DFT results

When WMoO6 (P4/mmm) is calculated with LDA, the lowest optical phonon at the zone centre (negative if imaginary) is -308.1 cm⁻¹.